Calculated properties

Task: estimate the r2SCAN meta-GGA result for Np2Ni2In (100) (P4/mbm) (3.5 Å film) (remark: not the ground state).
Answer: magnetization M 1.72 μB per atom

Task: estimate the PET-OMAD-S+D3(BJ) (machine-learned potential) result for a sheet of MgI2 (P3m1) (1 layer).
Answer: formation energy per atom -1.32 eV per atom

Q: What does rMS-RPBEl give for the (100) surface of BaAu (Pnma) (16.5 Å film)?
A: The density of states within about 0.2 eV of the Fermi energy is 0.719 states/eV per atom.

Task: estimate the HSE06 hybrid DFT result for a Mg(Pt) center in Pt2Al3 (P-3m1) (1 in 18).
Answer: density of states within about 0.4 eV of the Fermi energy 0.153 states/eV per atom

Q: What does PBEsol+SOC give for a neutral V(Al) center (site 2 of 2) in In2AlN3 (R3) (24-atom cell) (remark: doubtful: the moment doesn't fit the electron count, so bands are partly filled on this k-mesh)?
A: The cell spin magnetic moment is 2.863 Bohr magnetons, the maximum atom-resolved spin moment is 0.496 Bohr magnetons and the max. abs. orbital moment on a single atom is 0.002 Bohr magnetons.

Q: What does DFT (PBEsol) give for a Si(Ge) center in Sc8Ge3BiTe4 (R-3m) (1 in 6)?
A: The density of states within about 0.4 eV of the Fermi energy is 0.280 states/eV per atom.

Task: estimate the HSE06 hybrid DFT result for InGa3AlP5 (100) (Imm2) (7.8 Å film).
Answer: ionization energy 5.77 eV

Task: estimate the PET-OMAD-S (machine-learned potential) result for Pt8Au (Immm).
Answer: formation energy per atom 0.03 eV per atom